First-principles data

- CRuTa2 (#194), at 15 GPa: optB86b-vdW density of states within about 0.2 eV of the Fermi level 0.536 states/eV per atom
- Al2CoGa (#63), -2% biaxial strain in the (010) plane: DFT-PBEsol density of states within about 0.2 eV of the Fermi level 0.346 states/eV per atom, energy relative to the unstrained cell 6.767 meV/atom, mean in-plane stress, positive in tension -4.106 GPa
- Cs3PSeS2 (Cm), Cm order with 33% unlike pairs: PBEsol+D3 (remark: doubtful: it includes the strain energy of another functional's geometry) energy of formation -1.19 eV/atom
- CrNb6 (#12), +3% biaxial strain in the (010) plane: GFN1-xTB (tight binding) energy relative to the unstrained cell 13.41 meV/atom, mean in-plane stress, positive in tension 3.613 GPa